First-principles data

When an O atom (bonded to 1 In, 1 Ga and 1 Zn; 2.88 Å from the defect) at an O vacancy (charge 0; the missing O was bonded to 2 Ga and 1 Zn; nearest metals Zn at 1.5 Å, Ga at 1.5 Å, Ga at 2.6 Å, In at 3.3 Å and In at 3.8 Å) in low-density amorphous InGaZnO4 (5.24 g/cm³) is calculated with DFT (r2SCAN) (remark: such values missed their lab check; a learned potential made the glass; includes a lasting rearrangement of the glass), the quadrupole coupling C_Q of ¹⁷O is 5.57 MHz and the field-gradient asymmetry η is 0.54.

We ran LAK on r2SCAN geometries on an O atom (bonded to 3 Ga; 3.11 Å from the defect) at an O vacancy (charge 0; the missing O was bonded to 3 Ga; nearest metals Ga at 1.3 Å, Ga at 1.7 Å, Ga at 3.0 Å, Ga at 3.2 Å and Ga at 3.3 Å) in Ga2O3 in the amorphous phase (remark: such values missed their lab check; a learned potential made the glass; includes a lasting rearrangement of the glass) and found that its quadrupole coupling C_Q of ¹⁷O is 5.41 MHz.

When an O atom (bonded to 3 Ga; 3.35 Å from the defect) at interstitial H (charge +1; as a hydroxyl; nearest metals In at 2.5 Å, Ga at 2.5 Å, In at 2.6 Å, Ga at 3.0 Å and Ga at 3.0 Å) in amorphous In-Ga-Zn oxide (In:Ga:Zn = 1:2:1) is calculated with HSE06 on r2SCAN geometries (remark: such values missed their lab check; a learned potential made the glass; includes a lasting rearrangement of the glass), the quadrupole coupling C_Q of ¹⁷O is 5.54 MHz.

We ran LAK on r2SCAN geometries on an O atom (bonded to 2 Ga and 1 Zn; 2.88 Å from the defect) at an O vacancy holding one H (charge -1; as H on metal; the missing O was bonded to 2 Ga and 2 Zn; nearest metals Ga at 1.5 Å, Ga at 1.6 Å, Zn at 1.9 Å, Zn at 2.4 Å and Zn at 2.9 Å) in amorphous Ga-Zn oxide (Ga:Zn = 1:1) (remark: such values missed their lab check; a learned potential made the glass; metals trap two of the electrons, and in HSE06 such forms are almost never as stable as charge +1) and found that its quadrupole coupling C_Q of ¹⁷O is 5.25 MHz.

We ran HSE06 on r2SCAN geometries on an O atom (bonded to 2 In and 2 Zn; 3.29 Å from the defect) at interstitial H (charge +1; as a hydroxyl; nearest metals Zn at 2.3 Å, Zn at 2.5 Å, In at 2.6 Å, Zn at 2.9 Å and In at 2.9 Å) in In-Zn-O in the amorphous phase (In:Zn at. ratio 1:1) (remark: such values missed their lab check; a learned potential made the glass) and found that its quadrupole coupling C_Q of ¹⁷O is 3.62 MHz.

We ran DFT (r2SCAN) on an O atom (bonded to 2 In and 1 Ga at 1.81 to 2.17 Å) in In-Ga-O in the amorphous phase (In:Ga at. ratio 1:1) (defect-free quenched configuration #2) (remark: such values missed their lab check; a learned potential made the glass) and found that its quadrupole coupling C_Q of ¹⁷O is 3.95 MHz and its field-gradient asymmetry η is 0.59.

We ran DFT (r2SCAN) on an O atom (bonded to 2 Ga and 2 Zn; 3.80 Å from the defect) at interstitial H (charge -1; as a hydroxyl; nearest metals Zn at 2.4 Å, Zn at 2.4 Å, Zn at 2.6 Å, Ga at 2.7 Å and Ga at 2.8 Å) in a-InGaZnO (In:Ga:Zn = 1:3:6) (remark: such values missed their lab check; a learned potential made the glass; metals trap two of the electrons, and in HSE06 such forms are almost never as stable as charge +1; includes a lasting rearrangement of the glass) and found that its quadrupole coupling C_Q of ¹⁷O is 2.88 MHz and its field-gradient asymmetry η is 0.58.

When an O atom (bonded to 4 In at 2.15 to 2.28 Å) in amorphous In-Ga-Zn oxide (In:Ga:Zn = 5:1:3) (defect-free, quenched sample 3) is calculated with r2SCAN with semicore states (remark: such values missed their lab check; a learned potential made the glass), the quadrupole coupling C_Q of ¹⁷O is 0.86 MHz.